Crystal & Space group & Case & Theory & Remark & Result \\
\hline
Cu3Zn & Pm-3m & Au substituting for Cu, 1 in 24 & DFT-PBEsol & - & mean density of states in a window of roughly ±0.4 eV centred on E_F 0.286 states/eV per atom \\
HfN4Zr3 & P-6m2, no. 187 & point defect Nb_Hf, 1 in 4 & hybrid DFT (HSE06) & - & mean density of states in a window of roughly ±0.4 eV centred on E_F 0.212 states/eV per atom \\
Sr3CaSc2Ag8Ge6 & Fmm2 & - & DFT (r2SCAN) & - & mean density of states in a window of roughly ±0.4 eV centred on E_F 0.427 states/eV per atom; energy relative to the composition-weighted average of Ca2ScAg4Ge3 and Sr2ScAg4Ge3 in their P-4m2 forms 2.153 meV atom⁻¹ \\
Ba3Rh4Sn4 & I-42m, no. 121 & - & hybrid DFT (HSE06) & - & mean density of states in a window of roughly ±0.4 eV centred on E_F 0.443 states/eV per atom \\
SnGe8C & Cm & - & HISS & - & mean density of states in a window of roughly ±0.4 eV centred on E_F 0.050 states/eV per atom \\
Mo3Ru12W & P-6m2, no. 187 & point defect V_Ru^{×} (next to 3 Mo, 8 Ru and 1 W), 48-atom cell & DFT-PBEsol & - & mean density of states in a window of roughly ±0.4 eV centred on E_F 0.980 states/eV per atom \\
CrCoPt2 & P4/mmm & - & DFT (LDA) & doubtful & mean density of states in a window of roughly ±0.4 eV centred on E_F 1.157 states/eV per atom; electron spin polarization in an energy window around E_F 66.59 %; max. atomic spin moment m_s 2.370 μ_B \\
InSnSb & P3m1 & Mg substituting for In, 1 in 9 & DFT (r2SCAN) & - & mean density of states in a window of roughly ±0.4 eV centred on E_F 0.420 states/eV per atom \\
AlB4Ti3 & Pmmm, no. 47 & point defect In_Al, 1 in 4 & DFT-PBEsol & - & mean density of states in a window of roughly ±0.4 eV centred on E_F 0.455 states/eV per atom \\
C14 Os2Y & - & point defect Ca_Y, 8.33% Ca & DFT-PBEsol & - & mean density of states in a window of roughly ±0.4 eV centred on E_F 0.935 states/eV per atom \\
Mg3Pd12Ga & P4/mmm & neutral Pd vacancy (site 4 of 5), 32-atom cell & hybrid DFT (HSE06) & - & mean density of states in a window of roughly ±0.4 eV centred on E_F 0.589 states/eV per atom \\
CoSiTa4 & P4/mcc, no. 124 & point defect V_Ta^{×}, 24-atom cell & DFT-PBEsol & - & mean density of states in a window of roughly ±0.4 eV centred on E_F 0.798 states/eV per atom \\
AlCu4La2Sn3 & C222, no. 21 & - & optB88-vdW & - & mean density of states in a window of roughly ±0.4 eV centred on E_F 0.406 states/eV per atom \\
GeSi9Sn2 & P3m1, no. 156 & - & OFR2 & - & mean density of states in a window of roughly ±0.4 eV centred on E_F 0.097 states/eV per atom \\
AgBa6N & R-3, no. 148 & point defect V_Ag^{×}, 32-atom cell & r2SCAN+SOC & - & mean density of states in a window of roughly ±0.4 eV centred on E_F 1.130 states/eV per atom \\
GeLa8Se7 & I4/mmm, no. 139 & point defect S_Se (site 2 of 2), 1 in 14 & BEEF-vdW & - & mean density of states in a window of roughly ±0.4 eV centred on E_F 0.643 states/eV per atom \\